Simulation summary

We ran r2SCAN on an O atom (bonded to 1 In, 1 Ga and 1 Zn; 2.92 Å from the defect) at an O vacancy (charge 0; the missing O was bonded to 2 Ga and 2 Zn; nearest metals Ga at 1.4 Å, Ga at 1.6 Å, Zn at 2.1 Å, Zn at 2.5 Å and Zn at 3.3 Å) in amorphous In-Ga-Zn oxide (In:Ga:Zn = 1:3:6) (remark: such values missed their lab check; a learned potential made the glass) and found that its NQCC C_Q for ¹⁷O is -4.92 MHz and its electric field gradient asymmetry parameter is 0.87.
When N on O's site next to interstitial H in monoclinic HfO2 (P21/c) (on the O site with 3 Hf neighbours at a mean 2.08 Å, net spin 0 μB at charge +2 and 1 μB at charge +1) is calculated with HISS (remark: a lower electronic state was found; one charge is never the lowest (negative U); the host also self-traps holes; such values missed their lab check), the vertical hole photoionization energy of the defect in charge state +2 is 6.41 eV.
When outdiffusion of hydrogen at the IrSi(011) surface with Si termination (axes b < a < c, the most weakly bound atom of an adsorbed layer of 10.2 H atoms/nm² (8 per cell), with the others left on the surface, from its most stable site 2.15 to 4.3 Å deep to that up to 2.15 Å deep, no tunneling) is calculated with rev-vdW-DF2 + harmonic transition-state theory (remark: not checked against measurements; a whole plane shifted sideways, so it may depend on the slab's size), the base-10 logarithm of the rate constant in s⁻¹ at 200 °C is 7.4, the base-10 logarithm of the rate constant in s⁻¹ at 300 °C is 8.3 and the base-10 logarithm of the rate constant in s⁻¹ at 400 °C is 9.0.
When the aqueous-phase reaction [Zn(NH3)5]²⁺ + NH3 → [Zn(NH3)6]²⁺ is calculated with ωB97M-V/C-PCM//B3LYP-D4 with no outer waters (remark: the same calculation in ωB97M-V/SMD missed its lab check), the lg K for complex formation at 25 °C is -1.2.
When an isolated pair of neutral Be and Xe atoms (lowest electronic state found, head-on collision, by centre-of-mass energy) is calculated with scalar-relativistic Hartree-Fock (remark: not checked against measurements), the r_min at 1 eV is 2.621 Å, the r_min at 3 eV is 2.026 Å, the r_min at 10 eV is 1.550 Å, the r_min at 30 eV is 1.218 Å, the r_min at 100 eV is 0.864 Å and the r_min at 300 eV is 0.607 Å.
We ran r²SCAN+rVV10 on r²SCAN geometries on cleavage through a sheet of Pd on Al sites in the (111) plane of Al (Fm-3m) (3.63 Pd per nm² or 1 per 4 primitive cells of the plane, neutral cell, cut between atomic planes 2.30 Å apart) (remark: not checked against measurements) and found that its Griffith work of fracture after relaxation (both fracture surfaces together) is 2.17 J/m2.
We ran B2GP-PLYP-D3(BJ)//ωB97X-D3(BJ) on the gas-phase dissociation Ga(MeCp)Me → Ga(MeCp) + CH3 (remark: not checked against measurements) and found that its bond strength (BDE, 0 K) is 0.27 eV.
When Ge (Fd-3m) with Ga on 0.781% of the Ge sites (3.4×10²⁰ cm⁻³) (periodic array of neutral dopants, at the undoped r2SCAN lattice, no spin-orbit coupling, conduction band edge taken at L) is calculated with LAK on r²SCAN geometries (remark: the same calculation in HSE06 missed its lab check), the increase in the optical gap ΔEg,opt is 0.377 eV, the hole optical mass is 0.281 m_e and the ωp (unscreened) is 1.29 eV.